L10 CoPt (space group P4/mmm) was studied in DFT (r2SCAN), where its principal component of the electric field gradient at the cobalt site equals -5.28 ×10²¹ V/m², its electric field gradient asymmetry η at the cobalt nucleus equals 0.00, its absolute value of eQV_zz/h at the cobalt nucleus equals 53.6 MHz and its Co NQR frequency ν_NQR (highest line) equals 11.5 MHz.

Within DFT (r2SCAN), Sc6C2NS3 (space group C2/m) is found to have an elastic constant C44 of 106 GPa, an elastic constant C55 of 106 GPa, an elastic constant C66 of 99.2 GPa, an elastic constant C15 of -9.6 GPa, an elastic constant C25 of 9.6 GPa and an elastic constant C35 of 0.1 GPa.

ScZr3Zn4 (space group P4/mmm) was studied in DFT (r2SCAN), where its wavelength of the dip in reflectivity equals 440 nm and its reflectivity at the dip wavelength equals 49 %.

Within DFT (r2SCAN), MgRhCu (space group Imma) is found to have a volume per atom of 15 Å³ per atom.